DFT results

crystal  functional  remark  result  measured
In0.6875Al0.3125P/In0.875Al0.125P on InP(110)  HSE06+SOC  -  conduction-band offset (second layer minus the first layer) -0.156 eV; valence-band offset (first layer minus the second layer) -0.0192 eV; calculated band gap of the first layer 1.71 eV; calculated band gap of the second layer 1.54 eV  -
In₀.₅Ga₀.₅As₀.₃₁₂₅P₀.₆₈₇₅/In₀.₁₂₅Al₀.₀₆₂₅Ga₀.₈₁₂₅As, coherently strained to (001)-oriented GaAs  HSE06+SOC  -  conduction-band offset (second layer minus the first layer) -0.0940 eV; valence-band offset (first layer minus the second layer) -0.254 eV; calculated band gap of the first layer 1.54 eV; calculated band gap of the second layer 1.19 eV  -
InₓGa₁₋ₓAs (x = 0.5)/In₀.₅Al₀.₄₃₇₅Ga₀.₀₆₂₅As, coherently strained to (001)-oriented InP  HSE06+SOC  -  conduction-band offset (second layer minus the first layer) 0.409 eV; valence-band offset (first layer minus the second layer) 0.242 eV; calculated band gap of the first layer 0.652 eV; calculated band gap of the second layer 1.30 eV  -
Ge/Si, coherently strained to (110)-oriented Si  HSE06+SOC  -  conduction-band offset (second layer minus the first layer) -0.144 eV; valence-band offset (first layer minus the second layer) 1.09 eV; calculated band gap of the first layer 0.173 eV; calculated band gap of the second layer 1.12 eV  the interface of Si with Ge: conduction band offset = 0.15 eV (Si's edge is the higher, 298 K, n-n heterojunction, Ge grown on cleaved Si, current-voltage), valence band offset = 0.39 eV (Ge's edge is the higher, (001) face, Ge deposited by CVD on (001) Si, probably not pseudomorphic, reverse-bias capacitance)
Si₁₋ₓGeₓ (x = 0.53125)/Si₁₋ₓGeₓ (x = 0.84375), coherently strained to (001)-oriented Si  HSE06+SOC  -  conduction-band offset (second layer minus the first layer) 0.125 eV; valence-band offset (first layer minus the second layer) -0.332 eV; calculated band gap of the first layer 0.758 eV; calculated band gap of the second layer 0.552 eV  -
MgS0.3125Se0.6875/Cd0.875Mg0.125S0.3125Se0.6875 on InP(001)  HSE06+SOC  -  conduction-band offset (second layer minus the first layer) -1.22 eV; valence-band offset (first layer minus the second layer) -0.694 eV; calculated band gap of the first layer 3.65 eV; calculated band gap of the second layer 1.74 eV  -
AlₓGa₁₋ₓSb (x = 0.125)/AlₓGa₁₋ₓSb (x = 0.1875), coherently strained to (001)-oriented GaSb  HSE06+SOC  -  conduction-band offset (second layer minus the first layer) 0.0593 eV; valence-band offset (first layer minus the second layer) 0.0243 eV; calculated band gap of the first layer 0.716 eV; calculated band gap of the second layer 0.800 eV  -
GaP₁₋ₓSbₓ (x = 0.4375)/AlAs₁₋ₓSbₓ (x = 0.0625), coherently strained to (001)-oriented GaAs  HSE06+SOC  -  conduction-band offset (second layer minus the first layer) -0.310 eV; valence-band offset (first layer minus the second layer) 0.745 eV; calculated band gap of the first layer 1.34 eV; calculated band gap of the second layer 1.78 eV  -
Al0.4375Ga0.5625N/Al0.9375Ga0.0625N on AlN(0001)  HSE06+SOC  -  conduction-band offset (second layer minus the first layer) 0.759 eV; calculated band gap of the first layer 4.26 eV; calculated band gap of the second layer 5.47 eV  -
In0.25Al0.75N/AlN on Al0.0625Ga0.9375N(0001)  HSE06+SOC  -  conduction-band offset (second layer minus the first layer) 1.26 eV; calculated band gap of the first layer 3.57 eV; calculated band gap of the second layer 5.11 eV  -
ZnO/Mg₀.₀₆₂₅Cd₀.₂₅Zn₀.₆₈₇₅O, coherently strained to (0001)-oriented ZnO  HSE06+SOC  -  conduction-band offset (second layer minus the first layer) -0.462 eV; calculated band gap of the first layer 2.47 eV; calculated band gap of the second layer 1.97 eV  -
AlAs/InₓAl₁₋ₓAs (x = 0.5625), coherently strained to (001)-oriented GaAs₀.₅₆₂₅Sb₀.₄₃₇₅  HSE06+SOC  -  conduction-band offset (second layer minus the first layer) -0.171 eV; valence-band offset (first layer minus the second layer) -0.215 eV; calculated band gap of the first layer 1.69 eV; calculated band gap of the second layer 1.31 eV  -
CdTe/Hg₀.₆₂₅Cd₀.₃₇₅S₀.₁₂₅Te₀.₈₇₅, coherently strained to (001)-oriented CdTe  HSE06+SOC  -  conduction-band offset (second layer minus the first layer) -0.853 eV; valence-band offset (first layer minus the second layer) -0.280 eV; calculated band gap of the first layer 1.27 eV; calculated band gap of the second layer 0.134 eV  -
β-Ga₂O₃/β-AlₓIn₁₋ₓGaO₃ (x = 0.75), coherently strained to (001)-oriented β-Ga₂O₃  a dielectric-dependent hybrid+SOC  -  conduction-band offset (second layer minus the first layer) 0.443 eV; calculated band gap of the first layer 5.04 eV; calculated band gap of the second layer 5.50 eV  -
Si₀.₈₁₂₅Ge₀.₀₆₂₅Sn₀.₁₂₅/Si₁₋ₓGeₓ (x = 0.78125), coherently strained to (001)-oriented Si₀.₅Ge₀.₅  HSE06+SOC  -  conduction-band offset (second layer minus the first layer) 0.292 eV; valence-band offset (first layer minus the second layer) -0.254 eV; calculated band gap of the first layer 0.794 eV; calculated band gap of the second layer 0.832 eV  -
GaAs0.5Sb0.5/Al0.3125Ga0.6875As0.75Sb0.25 on In0.5625Ga0.4375As(001)  HSE06+SOC  -  conduction-band offset (second layer minus the first layer) 0.0714 eV; valence-band offset (first layer minus the second layer) 0.224 eV; calculated band gap of the first layer 0.719 eV; calculated band gap of the second layer 1.01 eV  -
InₓAl₁₋ₓSb (x = 0.625)/In₀.₆₈₇₅Ga₀.₃₁₂₅As₀.₀₆₂₅Sb₀.₉₃₇₅, coherently strained to (001)-oriented In₀.₆₂₅Al₀.₃₇₅Sb  HSE06+SOC  a layer has next to no gap  conduction-band offset (second layer minus the first layer) -0.557 eV; valence-band offset (first layer minus the second layer) -0.154 eV; calculated band gap of the first layer 0.759 eV; calculated band gap of the second layer 0.0474 eV  -
Si0.78125Ge0.21875/Si on Si(110)  HSE06+SOC  -  conduction-band offset (second layer minus the first layer) -0.0556 eV; valence-band offset (first layer minus the second layer) 0.240 eV; calculated band gap of the first layer 0.938 eV; calculated band gap of the second layer 1.12 eV  -
AlₓGa₁₋ₓP (x = 0.375)/AlₓGa₁₋ₓP (x = 0.5625), coherently strained to (001)-oriented Al₀.₅₆₂₅Ga₀.₄₃₇₅P  HSE06+SOC  -  conduction-band offset (second layer minus the first layer) -0.109 eV; valence-band offset (first layer minus the second layer) 0.120 eV; calculated band gap of the first layer 2.23 eV; calculated band gap of the second layer 2.24 eV  -
AlₓGa₁₋ₓN (x = 0.375)/AlN, coherently strained to (0001)-oriented GaN  HSE06+SOC  -  conduction-band offset (second layer minus the first layer) 0.941 eV; calculated band gap of the first layer 3.88 eV; calculated band gap of the second layer 5.08 eV  -
Al₀.₃₁₂₅Ga₀.₆₈₇₅As₀.₆₈₇₅Sb₀.₃₁₂₅/InₓGa₁₋ₓAs (x = 0.625), coherently strained to (001)-oriented InP  HSE06+SOC  -  conduction-band offset (second layer minus the first layer) -0.684 eV; valence-band offset (first layer minus the second layer) 0.157 eV; calculated band gap of the first layer 1.06 eV; calculated band gap of the second layer 0.536 eV  -
Al0.1875Ga0.8125Sb/InAs0.875Sb0.125 on GaSb(110)  HSE06+SOC  -  conduction-band offset (second layer minus the first layer) -1.03 eV; valence-band offset (first layer minus the second layer) 0.378 eV; calculated band gap of the first layer 0.802 eV; calculated band gap of the second layer 0.147 eV  -
Zn₀.₃₇₅Cd₀.₆₂₅S₀.₀₆₂₅Se₀.₉₃₇₅/In₀.₁₈₇₅Al₀.₈₁₂₅As₀.₅Sb₀.₅, coherently strained to (110)-oriented ZnS₀.₂₅Te₀.₇₅  HSE06+SOC  this method failed a lab check: barrier for electrons  conduction-band offset (second layer minus the first layer) 0.805 eV  -
In0.5Ga0.5P/In0.3125Al0.375Ga0.3125P on GaAs(001)  HSE06+SOC  -  conduction-band offset (second layer minus the first layer) -0.0463 eV; valence-band offset (first layer minus the second layer) 0.167 eV; calculated band gap of the first layer 1.94 eV; calculated band gap of the second layer 2.06 eV  -
InAs/Hg0.375Zn0.125Cd0.5Se0.5625Te0.4375 on GaSb(110)  HSE06+SOC  this method failed a lab check: barrier for electrons  conduction-band offset (second layer minus the first layer) 0.295 eV  -
BaZrO₃/LaₓBi₁₋ₓInO₃ (x = 0.5), coherently strained to (001)-oriented BaZrO₃  a dielectric-dependent hybrid+SOC  this method failed a lab check: barrier for electrons  conduction-band offset (second layer minus the first layer) -0.373 eV  -
InAs₁₋ₓPₓ (x = 0.0625)/In₀.₆₂₅Ga₀.₃₇₅As₀.₅P₀.₅, coherently strained to (001)-oriented InP  HSE06+SOC  -  conduction-band offset (second layer minus the first layer) 0.320 eV; valence-band offset (first layer minus the second layer) 0.272 eV; calculated band gap of the first layer 0.388 eV; calculated band gap of the second layer 0.980 eV  -
MgS/MgSe, coherently strained to (001)-oriented MgS₀.₅Se₀.₅  HSE06+SOC  -  conduction-band offset (second layer minus the first layer) -0.129 eV; valence-band offset (first layer minus the second layer) -0.692 eV; calculated band gap of the first layer 4.36 eV; calculated band gap of the second layer 3.54 eV  -
CdS/HgₓMg₁₋ₓS (x = 0.625), coherently strained to (001)-oriented InP  HSE06+SOC  -  conduction-band offset (second layer minus the first layer) -0.329 eV; valence-band offset (first layer minus the second layer) -0.239 eV; calculated band gap of the first layer 2.09 eV; calculated band gap of the second layer 1.52 eV  -
Ge/AlₓGa₁₋ₓAs (x = 0.5), coherently strained to (110)-oriented Ge  HSE06+SOC  this method failed a lab check: barrier for electrons  conduction-band offset (second layer minus the first layer) 0.311 eV  -
BiScO₃/KₓAg₁₋ₓTaO₃ (x = 0.5), coherently strained to (001)-oriented K₀.₅Ag₀.₅TaO₃  a dielectric-dependent hybrid+SOC  this method failed a lab check: barrier for electrons  conduction-band offset (second layer minus the first layer) -0.695 eV  -
AlAs₁₋ₓSbₓ (x = 0.25)/InₓAl₁₋ₓAs (x = 0.3125), coherently strained to (110)-oriented In₀.₃₁₂₅Al₀.₆₈₇₅As  HSE06+SOC  -  conduction-band offset (second layer minus the first layer) 0.0935 eV; valence-band offset (first layer minus the second layer) 0.163 eV; calculated band gap of the first layer 1.62 eV; calculated band gap of the second layer 1.88 eV  -